| Compound | Space group | Theory | Density of states within about 0.4 eV of the Fermi level [states/eV per atom] |
|---|---|---|---|
| HfTiIr4Ga2 | Cmmm | WC | 0.261 |